At the r²SCAN level, MnAl (Pm-3m) (-1% biaxial strain in the (111) plane) (remark: doubtful) shows an energy relative to the unstrained structure of 2.868 meV per atom. According to r²SCAN, LaNiBi (F-43m) (+2.4% shear strain between [001] and [110]) has an energy relative to the unstrained structure of 1.196 meV per atom and a tangential stress of 0.634 GPa. At the GFN1-xTB (tight binding) level, anatase TiO2 (I4_1/amd) (+0.5% uniaxial strain along [110]) shows an energy relative to the unstrained structure of 0.148 meV per atom and a uniaxial normal stress (compression negative) of 0.935 GPa. According to BEEF-vdW, As4Se3 (R-3m) (+1.5% uniaxial strain along [1-100]) has an energy relative to the unstrained structure of 1.205 meV per atom and a uniaxial normal stress (compression negative) of 1.041 GPa. At the rVV10 level, HfZr4S3Se7 (P3m1) (+2% uniaxial strain along [11-20]) shows an energy relative to the unstrained structure of 3.199 meV per atom and a uniaxial normal stress (compression negative) of 2.015 GPa. At the SevenNet-l3i5 (machine-learned potential) level, Al2GeS (I-42d) (-1% biaxial strain in the (110) plane) shows an energy relative to the unstrained structure of 1.307 meV per atom and an average in-plane normal stress (+ tensile, − compressive) of -0.919 GPa. At the optB88-vdW level, MgZnO2 (Pmmn) (+3% biaxial strain in the (100) plane, other dimensions held) shows an energy relative to the unstrained structure of 20.73 meV per atom and an average in-plane normal stress (+ tensile, − compressive) of 10.41 GPa. According to rVV10, GeSe (R-3m) (+3.6% shear strain between [1-100] and [11-20]) has an energy relative to the unstrained structure of 3.389 meV per atom and a tangential stress of 1.185 GPa. According to r²SCAN+rVV10, K2LiScI2Br4 (I4/m) (+0.75% biaxial strain in the (110) plane) has an energy relative to the unstrained structure of 0.437 meV per atom and an average in-plane normal stress (+ tensile, − compressive) of 0.292 GPa. According to GGA-PBEsol, AlBN2 (R3m) (+1.5% uniaxial strain along [0001]) has an energy relative to the unstrained structure of 3.642 meV per atom and a uniaxial normal stress (compression negative) of 9.596 GPa. At the GGA-PBEsol level, Fr3CsPt2H4 (Amm2) (+1.5% biaxial strain in the (100) plane) shows an energy relative to the unstrained structure of 1.221 meV per atom and an average in-plane normal stress (+ tensile, − compressive) of 0.500 GPa. At the GGA-PBEsol level, Ca3CdO4 (Pmmm) (-1.5% biaxial strain in the (001) plane, other dimensions held) shows an energy relative to the unstrained structure of 5.693 meV per atom and an average in-plane normal stress (+ tensile, − compressive) of -4.718 GPa.